| formula | space group | theory | remark | formation energy referenced to the Fm-3m phases of NaCl and NaI [meV/atom] |
|---|---|---|---|---|
| ClI3Na4 | Pm-3m | PBE | doubtful: the cell and its end members may not have kept one structure | 39.60 |